- diffusion of the pair of substitutional P and a vacancy on Al sites along the Σ3 (112)[1-10] symmetric tilt grain boundary in L12 Al3Sc: PBEsol (remark: not checked against measurements) migration barrier along [1-10] 1.40 eV, migration barrier along [11-1] 1.67 eV, lowest activation energy for migration along the boundary minus that in the bulk 0.26 eV, migration barrier in the easiest direction minus the bulk's, plus the segregation energy -1.16 eV
- RuSi (space group Pm-3m), Be migration by the vacancy mechanism, on Ru's site, paired with a vacancy of Ru: r²SCAN (remark: not checked against measurements; an upper bound; activation energies built on it missed their lab check) migration barrier in all three dimensions 3.38 eV, highest saddle-point energy for solute jumps, relative to the most stable solute–vacancy pair 1.17 eV
- hexagonal MoP (molybdenum phosphide) (space group P-6m2), vacancy-assisted Mn migration, Mo-site substitutional–vacancy pair, vacancy also on the Mo site: r²SCAN (remark: not checked against measurements; activation energies built on it missed their lab check) activation energy for migration within the (001) plane 3.81 eV, upper-bound activation energy for migration in three dimensions 5.23 eV, highest saddle-point energy for solute jumps, relative to the most stable solute–vacancy pair 1.43 eV
- TiN (space group Fm-3m), Nb migration by the interstitial mechanism: RPBE on r2SCAN geometries (remark: not checked against measurements; a lower path may be missing) migration barrier in all three dimensions 1.78 eV, solution energy at the highest saddle point, relative to bulk Nb 11.44 eV
- hexagonal Pd$_2$Si (palladium silicide) (space group P-62m), interstitial Ag diffusion: PBEsol on r2SCAN geometries (remark: not checked against measurements; the whole cell distorts, so it may depend on the cell's size) activation energy for migration within the (001) plane 3.57 eV, upper-bound activation energy for migration in three dimensions 3.67 eV, solution energy at the highest saddle point, relative to bulk Ag 4.63 eV